Calculated properties

We ran DFT (r2SCAN) on Cr8Rh(110) [#139] and found that its specific surface energy is 2.38 J m-2.

We ran r²SCAN+rVV10 on ilmenite-type CdTiO3(10-14) and found that its specific surface energy is 1.12 J m-2.

When Na3HfNbSi3O12(11-1) [#9] is calculated with DFT (r2SCAN), the specific surface energy is 0.93 J m-2.

When the (100) surface of orthorhombic CaVO3 [Pnma] is calculated with DFT (r2SCAN), the specific surface energy is 1.05 J m-2.

We ran DFT (r2SCAN) on HgZn2Te3(132) [#44] and found that its specific surface energy is 0.25 J m-2.

When PoO2(211) [#225] is calculated with DFT (r2SCAN) (remark: perhaps lowered by a distortion), the specific surface energy is 0.60 J m-2.

When Na13Cd2(100) [#2] is calculated with r²SCAN+rVV10, the specific surface energy is 0.30 J m-2.

When Cd4BeTe5(210) [#82] is calculated with r²SCAN+rVV10, the specific surface energy is 0.40 J m-2.

When Sr2Rh12Sn7(11-20) [#174] is calculated with DFT (PBEsol), the specific surface energy is 1.47 J m-2.

When Sr2Sc2(B2O5)(BO3)2(01-1) [#2] is calculated with DFT (r2SCAN), the specific surface energy is 0.69 J m-2.

We ran r²SCAN+rVV10 on SnClF(001) [#62] and found that its specific surface energy is 0.15 J m-2.

When Sc4Pd2In5(100) [#55] is calculated with DFT (r2SCAN), the specific surface energy is 0.86 J m-2.

We ran DFT (r2SCAN) on ordered Mg0.8Hg0.2S(310) [#36] and found that its specific surface energy is 0.54 J m-2.

We ran DFT (r2SCAN) on MgRh2P(201) [#62] and found that its specific surface energy is 1.37 J m-2.

When kesterite Ag2ZnSnTe4(213) is calculated with r²SCAN+rVV10 (remark: may be polar), the specific surface energy is 0.48 J m-2.

When NaBa3Ti5Ta3O21(110) [#36] is calculated with DFT (r2SCAN), the specific surface energy is 1.04 J m-2.

When the (02-1) surface of Pt4Cu5Al [P-1] is calculated with DFT (r2SCAN), the specific surface energy is 1.66 J m-2.

We ran DFT (r2SCAN) on AgZn2InPo4(110) [#121] and found that its specific surface energy is 0.24 J m-2.

When BaSrCaWO6(110) [#8] is calculated with r²SCAN+rVV10, the specific surface energy is 1.34 J m-2.

We ran r²SCAN+rVV10 on Nb2PdTe6(20-1) [#12] and found that its specific surface energy is 0.20 J m-2.

We ran r²SCAN+rVV10 on CdGaSbTe(10-14) [#160] and found that its specific surface energy is 0.62 J m-2.

We ran DFT (PBEsol) on LuCo3Be2(11-22) [#191] and found that its specific surface energy is 2.61 J m-2.

When CsTeSe3(10-1) [#14] is calculated with r²SCAN+rVV10, the specific surface energy is 0.31 J m-2.

We ran DFT (r2SCAN) on the (111) surface of Co2FeAl [Fm-3m] and found that its specific surface energy is 2.98 J m-2.